cubic Sn$_{3}$P$_{4}$ (space group P$\bar{4}$3m)
functional: PBEsol
hole effective mass (harmonic mean over directions): 0.373 m_e
G$_{Hill}$: 29.19 GPa
isotropic Young's modulus in the Voigt–Reuss–Hill (VRH) scheme: 71.39 GPa
C$_{11}$: 69.22 GPa
C$_{12}$: 29.79 GPa

rhombohedral Mg$_{3}$ZnS$_{3}$Te (space group R3m)
functional: TASK
remark: doubtful
hole effective mass (harmonic mean over directions): 0.653 m_e

Sr2CAs2BrI (space group Cm)
functional: r²SCAN
hole effective mass (harmonic mean over directions): 0.546 m_e

MgAu2GeS4 (space group I-4)
functional: PBEsol
remark: doubtful: the gap is so narrow that the bands may be inverted
hole effective mass (harmonic mean over directions): 0.166 m_e